Simulation summary

When SiH2Cl adsorbed on Si-terminated MnP-type RhSi(011) (axes b < a < c) precovered with 12.6 Si per nm² (1.58 nm² cell) is calculated with optB88-vdW//rev-vdW-DF2 (remark: the same calculation in rev-vdW-DF2 missed its lab check on clean surfaces; an adsorbed state may be short-lived; the search may have missed a lower arrangement of the layer), the shift in adsorption energy vs. the clean surface (positive if weaker) is 0.50 eV. We ran optB88-vdW//rev-vdW-DF2 on NH2NH on the hfac-covered Rh(111) surface (1.3 hfac nm⁻²) (1.57 nm² cell, hfac: hexafluoroacetylacetonate) (remark: the same calculation in rev-vdW-DF2 missed its lab check on clean surfaces; the clean surface's cell may differ in width) and found that its shift in adsorption energy vs. the clean surface (positive if weaker) is -0.36 eV. We ran rev-vdW-DF2 on SiCl4* on CO-precovered Ni-terminated δ-Ni2Si(100) (cell axes ordered b < a < c, 5.7 CO per nm²) (slab cell with a surface area of 1.05 nm²) (remark: this method missed its lab check on clean surfaces; it binds differently on the clean surface) and found that its shift in adsorption energy vs. the clean surface (positive if weaker) is 0.44 eV. We ran rev-vdW-DF2 on AlI3/Al3Sc(111) (Al/Sc termination, acac precoverage 2.5 × 10¹⁴ cm⁻²) (2.03 nm² cell, acac: acetylacetonate) (remark: this method missed its lab check on clean surfaces; the layer rearranges into a higher form than its reference, and a lower one may exist; an adsorbed state may be short-lived; the clean surface's cell may differ in width) and found that its shift in adsorption energy vs. the clean surface (positive if weaker) is 0.95 eV. We ran r2SCAN+rVV10//rev-vdW-DF2 on SiH2Cl2 on the Si-terminated (110) surface of Mo3Si precovered with 8.9 Cl/nm² (slab cell with a surface area of 1.35 nm²) (remark: the same calculation in rev-vdW-DF2 missed its lab check on clean surfaces; it may split as it lands; an adsorbed state may be short-lived; it binds differently on the clean surface) and found that its shift in adsorption energy vs. the clean surface (positive if weaker) is 1.28 eV. When MoOCl3 adsorbed on Mo(110) with an Zn precoverage of 14.3 nm⁻² (slab cell with a surface area of 1.12 nm²) is calculated with optB88-vdW//rev-vdW-DF2 (remark: the same calculation in rev-vdW-DF2 missed its lab check on clean surfaces; an adsorbed state may be short-lived; it may split as it lands), the shift in adsorption energy vs. the clean surface (positive if weaker) is 3.38 eV. We ran r2SCAN+rVV10//rev-vdW-DF2 on Ti(CH3CH(CH3)O)4 adsorbed on Si-terminated C54-TiSi2(111) precovered with 2.8 CH3CH(CH3)O per nm² (1.82 nm² cell) (remark: the same calculation in rev-vdW-DF2 missed its lab check on clean surfaces; the surface itself rearranges; the search may have missed a lower arrangement of the layer; the clean surface was searched harder than the layer; it binds differently on the clean surface) and found that its shift in adsorption energy vs. the clean surface (positive if weaker) is 1.03 eV. When CH3 adsorbed on Ru(0001) precovered with 0.6 cymene per nm² (1.59 nm² cell, cymene: p-cymene) is calculated with rev-vdW-DF2 (remark: this method missed its lab check on clean surfaces; the clean surface's cell may differ in width), the shift in adsorption energy vs. the clean surface (positive if weaker) is 0.11 eV. We ran r2SCAN+rVV10//rev-vdW-DF2 on BH2 on Ir(111) with 2.5 Me-amd nm⁻² preadsorbed (1.61 nm² cell, Me-amd: N,N'-dimethylacetamidinate) (remark: the same calculation in rev-vdW-DF2 missed its lab check on clean surfaces; the clean surface's cell may differ in width) and found that its shift in adsorption energy vs. the clean surface (positive if weaker) is 0.20 eV. We ran r2SCAN+rVV10//rev-vdW-DF2 on SiH2I2 adsorbed on Si-terminated PtSi(011) (axes b < a < c) precovered with 3.8 CH3 per nm² (slab cell with a surface area of 1.58 nm²) (remark: the same calculation in rev-vdW-DF2 missed its lab check on clean surfaces; it binds differently on the clean surface) and found that its shift in adsorption energy vs. the clean surface (positive if weaker) is 0.03 eV. We ran rev-vdW-DF2 on SiH3Cl on Co/Si-terminated CoSi(100) with 8.5 preadsorbed Cl atoms/nm² (slab cell with a surface area of 1.17 nm²) (remark: this method missed its lab check on clean surfaces; the surface itself rearranges; an adsorbed state may be short-lived; it may split as it lands; it binds differently on the clean surface) and found that its shift in adsorption energy vs. the clean surface (positive if weaker) is 1.29 eV. We ran RPBE//rev-vdW-DF2 on SiHI2/NiSi(111) (Ni/Si termination, acac precoverage 1.9 × 10¹⁴ cm⁻²) (1.54 nm² cell, acac: acetylacetonate) (remark: the same calculation in rev-vdW-DF2 missed its lab check on clean surfaces; an adsorbed state may be short-lived; the clean surface's cell may differ in width) and found that its shift in adsorption energy vs. the clean surface (positive if weaker) is 0.48 eV. When SiH3CH3/(CH3)3CN-covered tetragonal MoSi2(112) (Si-terminated, 2.4 (CH3)3CN/nm²) (slab cell with a surface area of 1.65 nm²) is calculated with RPBE//rev-vdW-DF2 (remark: the same calculation in rev-vdW-DF2 missed its lab check on clean surfaces; the clean surface's cell may differ in width), the shift in adsorption energy vs. the clean surface (positive if weaker) is 0.06 eV. We ran r2SCAN+rVV10//rev-vdW-DF2 on Al(C2H5)3 on Al/Ir-terminated IrAl(110) with 3.9 preadsorbed C2H5 per nm² (slab cell with a surface area of 1.02 nm²) (remark: the same calculation in rev-vdW-DF2 missed its lab check on clean surfaces; an adsorbed state may be short-lived; it may split as it lands; a bond is so stretched that an adsorbate may be little more than its pieces) and found that its shift in adsorption energy vs. the clean surface (positive if weaker) is 1.03 eV. When SiH3SiHSiH3 adsorbed on Si-terminated TaSi2(10-12) precovered with 7.9 CH3 per nm² (1.53 nm² cell) is calculated with optB88-vdW//rev-vdW-DF2 (remark: the same calculation in rev-vdW-DF2 missed its lab check on clean surfaces; the surface itself rearranges; the layer rearranges into a higher form than its reference, and a lower one may exist; an adsorbed state may be short-lived; an adsorbate has partly split; the layer has a lower arrangement that the search missed), the shift in adsorption energy vs. the clean surface (positive if weaker) is 1.35 eV. When Ir(CH2CHCH)* on Si-terminated IrSi(011) (b < a < c) at a preadsorbed Si coverage of 15.3 nm⁻² (slab cell with a surface area of 1.57 nm²) is calculated with r2SCAN+rVV10//rev-vdW-DF2 (remark: the same calculation in rev-vdW-DF2 missed its lab check on clean surfaces; the surface itself rearranges; the layer is metastable; it binds differently on the clean surface), the shift in adsorption energy vs. the clean surface (positive if weaker) is -1.83 eV.